[r2SCAN+rVV10] RbRaNbS4 [P21/m]: me* (DOS) = 1.8 m_e, Nc at 300 K = 5.8e+19 cm^-3, energy of the next conduction band above the lowest one = 0.25 eV, mh = 1.9 m_e, mdh* = 4.1 m_e, effective density of states in the valence band at 300 K = 2.1e+20 cm^-3
[r2SCAN+U] SrNi(SeO₄)₂ [R3̄, no. 148]: me* (DOS) = 0.33 m_e, Nc at 300 K = 4.8e+18 cm^-3, E(next same-spin CB) − E(lowest CB) = 0.71 eV, energy of the opposite-spin conduction band minimum above the CBM = 0.07 eV, mh = 4.3 m_e, mdh* = 6.4 m_e
[r²SCAN] RbTl2TaF8 [P2/m]: me* (DOS) = 1.3 m_e, Nc at 300 K = 3.7e+19 cm^-3, energy of the next conduction band above the lowest one = 0.16 eV, mh = 2.6 m_e, mdh* = 3.7 m_e, effective density of states in the valence band at 300 K = 1.8e+20 cm^-3
[r2SCAN+rVV10] C16H24O6 [P-1]: me* (DOS) = 4.4 m_e, Nc at 300 K = 2.3e+20 cm^-3, energy of the next conduction band above the lowest one = 0.65 eV, mh = 4.6 m_e, mdh* = 4.8 m_e, effective density of states in the valence band at 300 K = 2.7e+20 cm^-3
[r2SCAN+rVV10] BaSrSnSe₄ [Ama2, no. 40]: me* (DOS) = 0.67 m_e, Nc at 300 K = 1.4e+19 cm^-3, energy of the next conduction band above the lowest one = 0.16 eV, mh = 1.3 m_e, mdh* = 1.8 m_e, effective density of states in the valence band at 300 K = 6.2e+19 cm^-3
[r²SCAN] Ca₂LaTaO₆ [C2/m, no. 12]: me* (DOS) = 0.94 m_e, Nc at 300 K = 2.3e+19 cm^-3, energy of the next conduction band above the lowest one = 0.53 eV, mh = 2.8 m_e, mdh* = 3.8 m_e, effective density of states in the valence band at 300 K = 1.9e+20 cm^-3
[r²SCAN] KEuP₄O₁₂ [P2₁, no. 4]: me* (DOS) = 11 m_e, Nc at 300 K = 9e+20 cm^-3, E(next same-spin CB) − E(lowest CB) = 0.00 eV, energy of the opposite-spin conduction band minimum above the CBM = 3.84 eV, mh = 14 m_e, mdh* = 10 m_e
[r2SCAN+rVV10] B₄O₅F₂ [C2/m, no. 12]: me* (DOS) = 1.2 m_e, Nc at 300 K = 3.1e+19 cm^-3, energy of the next conduction band above the lowest one = 1.45 eV, mh = 2.2 m_e, mdh* = 5.6 m_e, effective density of states in the valence band at 300 K = 3.3e+20 cm^-3
[r2SCAN+rVV10] Rb₂HoYS₄ [P2/m, no. 10]: me* (DOS) = 1.2 m_e, Nc at 300 K = 3.2e+19 cm^-3, energy of the next conduction band above the lowest one = 0.01 eV, mh = 0.88 m_e, mdh* = 1.8 m_e, effective density of states in the valence band at 300 K = 6e+19 cm^-3
[r²SCAN] niobium(V) oxynitride (NbON) [P1, no. 1]: me* (DOS) = 1.9 m_e, Nc at 300 K = 6.7e+19 cm^-3, energy of the next conduction band above the lowest one = 0.10 eV, mh = 1.8 m_e, mdh* = 3.4 m_e, effective density of states in the valence band at 300 K = 1.6e+20 cm^-3
[r2SCAN+U] CsTlNiF₆ [Imma, no. 74]: me* (DOS) = 0.85 m_e, Nc at 300 K = 2e+19 cm^-3, E(next same-spin CB) − E(lowest CB) = 1.47 eV, mh = 5.6 m_e, mdh* = 14 m_e, effective density of states in the valence band at 300 K = 1.2e+21 cm^-3
[r2SCAN+U] Tl₂CdNiF₆ [Fm3̄m, no. 225]: me* (DOS) = 0.67 m_e, Nc at 300 K = 1.4e+19 cm^-3, E(next same-spin CB) − E(lowest CB) = 0.29 eV, mh = 2.7 m_e, mdh* = 6.4 m_e, effective density of states in the valence band at 300 K = 4.1e+20 cm^-3
[r²SCAN] Cs₃Ac₃PuO₈ [R3̄m, no. 166]: me* (DOS) = 10 m_e, Nc at 300 K = 8.1e+20 cm^-3, E(next same-spin CB) − E(lowest CB) = 0.10 eV, mh = 5.3 m_e, mdh* = 8.7 m_e, effective density of states in the valence band at 300 K = 6.4e+20 cm^-3
[r²SCAN] Li₆Pt₂O₇ [P1̄, no. 2]: me* (DOS) = 11 m_e, Nc at 300 K = 9.2e+20 cm^-3, energy of the next conduction band above the lowest one = 0.70 eV, mh = 5.4 m_e, mdh* = 7.2 m_e, effective density of states in the valence band at 300 K = 4.9e+20 cm^-3
[r²SCAN] K₄MgH₆ [P4/mnc, no. 128]: me* (DOS) = 0.52 m_e, Nc at 300 K = 9.5e+18 cm^-3, energy of the next conduction band above the lowest one = 1.69 eV, mh = 3.8 m_e, mdh* = 6.5 m_e, effective density of states in the valence band at 300 K = 4.2e+20 cm^-3
[r2SCAN+rVV10] GdBi₃O₄Br₄ [P4mm, no. 99]: me* (DOS) = 0.66 m_e, Nc at 300 K = 1.3e+19 cm^-3, E(next same-spin CB) − E(lowest CB) = 0.43 eV, mh = 1.9 m_e, mdh* = 5.4 m_e, effective density of states in the valence band at 300 K = 3.2e+20 cm^-3
[r²SCAN] SrGa₂Ge₂O₈ [P2₁/c, no. 14]: me* (DOS) = 0.41 m_e, Nc at 300 K = 6.6e+18 cm^-3, energy of the next conduction band above the lowest one = 1.73 eV, mh = 9.7 m_e, mdh* = 7.0 m_e, effective density of states in the valence band at 300 K = 4.6e+20 cm^-3
[r²SCAN] K₂Er₄Cu₄S₉ [C2/m, no. 12]: me* (DOS) = 1.2 m_e, Nc at 300 K = 3.4e+19 cm^-3, energy of the next conduction band above the lowest one = 0.67 eV, mh = 1.0 m_e, mdh* = 1.2 m_e, effective density of states in the valence band at 300 K = 3.4e+19 cm^-3
[r2SCAN+U+rVV10] Cr₃SeI₄Cl₃ [P3m1, no. 156]: me* (DOS) = 3.5 m_e, Nc at 300 K = 1.6e+20 cm^-3, E(next same-spin CB) − E(lowest CB) = 0.01 eV, energy of the opposite-spin conduction band minimum above the CBM = 1.32 eV, mh = 1.4 m_e, mdh* = 1.8 m_e
[r²SCAN] K₃Fe₂H₉ [P6₃/mmc, no. 194]: me* (DOS) = 23 m_e, Nc at 300 K = 2.7e+21 cm^-3, E(next same-spin CB) − E(lowest CB) = 0.00 eV, mdh* = 26 m_e, effective density of states in the valence band at 300 K = 3.3e+21 cm^-3, energy offset ΔE to the next same-spin valence band = 0.00 eV
[r²SCAN] NaCoZrSe₃ [P2₁/m, no. 11]: me* (DOS) = 0.72 m_e, Nc at 300 K = 1.5e+19 cm^-3, E(next same-spin CB) − E(lowest CB) = 0.27 eV, mh = 2.6 m_e, mdh* = 4.6 m_e, effective density of states in the valence band at 300 K = 2.5e+20 cm^-3
[r2SCAN+rVV10] C₅H₉Br₄FeN₂ [P2₁, no. 4]: me* (DOS) = 16 m_e, Nc at 300 K = 1.6e+21 cm^-3, E(next same-spin CB) − E(lowest CB) = 0.00 eV, mh = 5.4 m_e, mdh* = 8.4 m_e, effective density of states in the valence band at 300 K = 6.1e+20 cm^-3
[r²SCAN] tetragonal dizinc titanate: me* (DOS) = 1.9 m_e, Nc at 300 K = 6.7e+19 cm^-3, energy of the next conduction band above the lowest one = 0.23 eV, mh = 2.2 m_e, mdh* = 6.5 m_e, effective density of states in the valence band at 300 K = 4.1e+20 cm^-3
[r2SCAN+U] KMgUCl₆ [P3̄1c, no. 163]: me* (DOS) = 10 m_e, Nc at 300 K = 7.9e+20 cm^-3, E(next same-spin CB) − E(lowest CB) = 0.00 eV, energy of the opposite-spin conduction band minimum above the CBM = 0.41 eV, mdh* = 39 m_e, effective density of states in the valence band at 300 K = 6.2e+21 cm^-3
[r²SCAN] LiCa₂AtO₆ [R3̄, no. 148]: me* (DOS) = 0.99 m_e, Nc at 300 K = 2.5e+19 cm^-3, energy of the next conduction band above the lowest one = 4.20 eV, mh = 3.5 m_e, mdh* = 11 m_e, effective density of states in the valence band at 300 K = 9.2e+20 cm^-3
[r2SCAN+rVV10] C₄H₇N₈NaO₃ [P1̄, no. 2]: me* (DOS) = 5.2 m_e, Nc at 300 K = 3e+20 cm^-3, energy of the next conduction band above the lowest one = 0.09 eV, mh = 9.6 m_e, mdh* = 7.8 m_e, effective density of states in the valence band at 300 K = 5.5e+20 cm^-3
[r²SCAN] silicon(IV) sulfide (SiS₂) [Pna2₁, no. 33]: me* (DOS) = 4.8 m_e, Nc at 300 K = 2.7e+20 cm^-3, energy of the next conduction band above the lowest one = 0.00 eV, mh = 1.8 m_e, mdh* = 3.8 m_e, effective density of states in the valence band at 300 K = 1.8e+20 cm^-3
[r2SCAN+rVV10] Na₃USe₄ [Cmmm, no. 65]: me* (DOS) = 6.0 m_e, Nc at 300 K = 3.7e+20 cm^-3, E(next same-spin CB) − E(lowest CB) = 0.03 eV, mh = 3.4 m_e, mdh* = 8.3 m_e, effective density of states in the valence band at 300 K = 6e+20 cm^-3
[r²SCAN] zinc(II) sulfide (ZnS) [P3m1, no. 156]: me* (DOS) = 0.20 m_e, Nc at 300 K = 2.3e+18 cm^-3, energy of the next conduction band above the lowest one = 0.01 eV, mh = 1.4 m_e, mdh* = 1.9 m_e, effective density of states in the valence band at 300 K = 6.8e+19 cm^-3; vs lab value: ZnS (phase not stated): hole mass = 0.58 m_e
[r2SCAN+rVV10] K₂SrZrSe₄ [P2/m, no. 10]: me* (DOS) = 1.1 m_e, Nc at 300 K = 3e+19 cm^-3, energy of the next conduction band above the lowest one = 1.05 eV, mh = 0.59 m_e, mdh* = 0.78 m_e, effective density of states in the valence band at 300 K = 1.7e+19 cm^-3
[r2SCAN+U+rVV10] RbNiCoCl₆ [P312, no. 149]: me* (DOS) = 21 m_e, Nc at 300 K = 2.4e+21 cm^-3, E(next same-spin CB) − E(lowest CB) = 0.02 eV, energy of the opposite-spin conduction band minimum above the CBM = 0.00 eV, mh = 6.7 m_e, mdh* = 7.6 m_e
[r²SCAN] NaBi3O4Br2 [Amm2]: me* (DOS) = 0.74 m_e, Nc at 300 K = 1.6e+19 cm^-3, energy of the next conduction band above the lowest one = 0.73 eV, mh = 2.1 m_e, mdh* = 3.6 m_e, effective density of states in the valence band at 300 K = 1.7e+20 cm^-3